Computed values

r2SCAN predicts that VTaCN (P-6m2) has an ab-plane ρ × λ of 11.96 10⁻¹⁶ Ω m² and a c-axis resistivity scaling figure of merit (ρ$_{0λ}$) of 5.254 10⁻¹⁶ Ω m².
AM05 gives SrCaPtAl (#160) an ab-plane ρ × λ of 13.90 10⁻¹⁶ Ω m² and a c-axis resistivity scaling figure of merit (ρ$_{0λ}$) of 19.76 10⁻¹⁶ Ω m².
PBEsol gives AuAg (#166) an ab-plane ρ × λ of 8.204 10⁻¹⁶ Ω m² and a c-axis resistivity scaling figure of merit (ρ$_{0λ}$) of 9.521 10⁻¹⁶ Ω m².
PBEsol gives NbCu$_2$Zn$_3$ (#123) an ab-plane ρ × λ of 8.335 10⁻¹⁶ Ω m², a c-axis resistivity scaling figure of merit (ρ$_{0λ}$) of 11.65 10⁻¹⁶ Ω m², a VRH Poisson's ratio of 0.314, a v$_L$ (polycrystal) of 5.159 km s⁻¹, a transverse wave speed c$_T$ in a polycrystalline solid of 2.686 km s⁻¹ and an elastic-constant Debye temperature T$_D$ of 377.1 K.
PBEsol gives BaCuSn3 (I4mm) an ab-plane ρ × λ of 16.38 10⁻¹⁶ Ω m², a c-axis resistivity scaling figure of merit (ρ$_{0λ}$) of 74.10 10⁻¹⁶ Ω m², a VRH Poisson's ratio of 0.300, a v$_L$ (polycrystal) of 3.550 km s⁻¹, a transverse wave speed c$_T$ in a polycrystalline solid of 1.898 km s⁻¹ and an elastic-constant Debye temperature T$_D$ of 213.1 K.
PBEsol gives SrPd$_2$GeP (#107) an ab-plane ρ × λ of 16.30 10⁻¹⁶ Ω m², a c-axis resistivity scaling figure of merit (ρ$_{0λ}$) of 10.28 10⁻¹⁶ Ω m², a VRH Poisson's ratio of 0.306, a v$_L$ (polycrystal) of 4.709 km s⁻¹, a transverse wave speed c$_T$ in a polycrystalline solid of 2.487 km s⁻¹ and an elastic-constant Debye temperature T$_D$ of 314.6 K.
r2SCAN predicts that TiVAl$_2$ (#123) has an ab-plane ρ × λ of 10.97 10⁻¹⁶ Ω m² and a c-axis resistivity scaling figure of merit (ρ$_{0λ}$) of 11.36 10⁻¹⁶ Ω m².
LDA gives rock-salt TiN (+1% biaxial strain in the (001) plane) an ab-plane ρ × λ of 6.015 10⁻¹⁶ Ω m², a c-axis resistivity scaling figure of merit (ρ$_{0λ}$) of 5.858 10⁻¹⁶ Ω m², an energy relative to the unstrained structure of 4.115 meV atom⁻¹ and an average in-plane normal stress (+ tensile, − compressive) of 7.357 GPa.
PBEsol predicts that Ir$_5$Cu (#123) has an ab-plane ρ × λ of 4.920 10⁻¹⁶ Ω m², a c-axis resistivity scaling figure of merit (ρ$_{0λ}$) of 6.970 10⁻¹⁶ Ω m², a VRH Poisson's ratio of 0.264, a v$_L$ (polycrystal) of 5.262 km s⁻¹, a transverse wave speed c$_T$ in a polycrystalline solid of 2.980 km s⁻¹ and an elastic-constant Debye temperature T$_D$ of 412.7 K.
PBEsol gives cubic ZrN (-3% uniaxial strain along [111]) an ab-plane ρ × λ of 6.765 10⁻¹⁶ Ω m², a c-axis resistivity scaling figure of merit (ρ$_{0λ}$) of 6.814 10⁻¹⁶ Ω m², an energy relative to the unstrained structure of 11.18 meV atom⁻¹ and an applied uniaxial stress (σ > 0 for tension) of -9.915 GPa.
r2SCAN predicts that Ru$_2$CuAl (#99) has an ab-plane ρ × λ of 19.81 10⁻¹⁶ Ω m² and a c-axis resistivity scaling figure of merit (ρ$_{0λ}$) of 28.68 10⁻¹⁶ Ω m².
r2SCAN predicts that ScRhZn$_2$ (#139) (on the lattice of ScRhCu2) has an ab-plane ρ × λ of 11.42 10⁻¹⁶ Ω m² and a c-axis resistivity scaling figure of merit (ρ$_{0λ}$) of 17.68 10⁻¹⁶ Ω m².
PBEsol predicts that WZrGe$_2$ (#187) has an ab-plane ρ × λ of 10.85 10⁻¹⁶ Ω m², a c-axis resistivity scaling figure of merit (ρ$_{0λ}$) of 30.63 10⁻¹⁶ Ω m², a VRH Poisson's ratio of 0.293, a v$_L$ (polycrystal) of 5.029 km s⁻¹, a transverse wave speed c$_T$ in a polycrystalline solid of 2.721 km s⁻¹ and an elastic-constant Debye temperature T$_D$ of 351.4 K.
r2SCAN gives Ti$_3$Rh$_2$Ag (#123) an ab-plane ρ × λ of 10.46 10⁻¹⁶ Ω m² and a c-axis resistivity scaling figure of merit (ρ$_{0λ}$) of 16.77 10⁻¹⁶ Ω m².
r2SCAN gives Ta2GaC (R3m) an ab-plane ρ × λ of 9.701 10⁻¹⁶ Ω m² and a c-axis resistivity scaling figure of merit (ρ$_{0λ}$) of 43.38 10⁻¹⁶ Ω m².
r2SCAN gives InRh2Si (P4/mmm) an ab-plane ρ × λ of 16.89 10⁻¹⁶ Ω m² and a c-axis resistivity scaling figure of merit (ρ$_{0λ}$) of 12.25 10⁻¹⁶ Ω m².
r2SCAN predicts that CaF2-type NiSi$_2$ (+1% biaxial strain in the (001) plane) has an ab-plane ρ × λ of 13.78 10⁻¹⁶ Ω m², a c-axis resistivity scaling figure of merit (ρ$_{0λ}$) of 14.67 10⁻¹⁶ Ω m², an energy relative to the unstrained structure of 1.244 meV atom⁻¹ and an average in-plane normal stress (+ tensile, − compressive) of 1.631 GPa.
r2SCAN predicts that Zr2VZn (P4/mmm) (on the lattice of Ti2VZn) has an ab-plane ρ × λ of 6.543 10⁻¹⁶ Ω m² and a c-axis resistivity scaling figure of merit (ρ$_{0λ}$) of 10.91 10⁻¹⁶ Ω m².
r2SCAN gives Au2CuAl (P4/mmm) (on the lattice of Pt2CuAl) an ab-plane ρ × λ of 7.981 10⁻¹⁶ Ω m² and a c-axis resistivity scaling figure of merit (ρ$_{0λ}$) of 8.093 10⁻¹⁶ Ω m².
r2SCAN+rVV10 predicts that CoAgSn$_2$ (#164) has an ab-plane ρ × λ of 7.749 10⁻¹⁶ Ω m² and a c-axis resistivity scaling figure of merit (ρ$_{0λ}$) of 32.62 10⁻¹⁶ Ω m².
r2SCAN predicts that Y$_2$InO (#166) has an ab-plane ρ × λ of 15.89 10⁻¹⁶ Ω m² and a c-axis resistivity scaling figure of merit (ρ$_{0λ}$) of 37.68 10⁻¹⁶ Ω m².
r2SCAN+rVV10 predicts that V$_2$In (#139) (+3% uniaxial strain along [001], other dimensions held) has an ab-plane ρ × λ of 9.001 10⁻¹⁶ Ω m², a c-axis resistivity scaling figure of merit (ρ$_{0λ}$) of 54.75 10⁻¹⁶ Ω m², an energy relative to the unstrained structure of 8.980 meV atom⁻¹ and an applied uniaxial stress (σ > 0 for tension) of 5.930 GPa.
PBEsol predicts that LaZrPt$_2$Ge$_2$ (#164) has an ab-plane ρ × λ of 23.91 10⁻¹⁶ Ω m², a c-axis resistivity scaling figure of merit (ρ$_{0λ}$) of 14.89 10⁻¹⁶ Ω m², a VRH Poisson's ratio of 0.318, a v$_L$ (polycrystal) of 4.310 km s⁻¹, a transverse wave speed c$_T$ in a polycrystalline solid of 2.229 km s⁻¹ and an elastic-constant Debye temperature T$_D$ of 275.4 K.
PBEsol gives Ga$_3$C (#166) (on the lattice of Al3C) an ab-plane ρ × λ of 8.219 10⁻¹⁶ Ω m² and a c-axis resistivity scaling figure of merit (ρ$_{0λ}$) of 10.69 10⁻¹⁶ Ω m².